DFT results

formula	system	theory	remark	log10(k_rev/s⁻¹) at 300 °C, per site at unit coverages
surface reaction SiH4_ads → SiH3_ads + H_ads on Mo(321) with 10.8 × 10¹⁴ cm⁻² of preadsorbed F	1.11 nm² cell	harmonic transition-state theory on optB88-vdW//rev-vdW-DF2	the same calculation in rev-vdW-DF2 missed its lab check on clean surfaces' barriers; the layer rearranges into a higher form than its reference, and a lower one may exist; the saddle has no imaginary mode on a rigid slab	8.6